DFT results

formula, symmetry, case, functional, mean nearest-neighbour (NN) spacing [angstrom], vertical distance between the top and bottom atoms [angstrom], lattice parameter a [angstrom]
LuLaTe6 (lutetium lanthanum telluride), Amm2, "2D sheet, 1L", PBE+D3(BJ), 3.110, 9.185, 4.326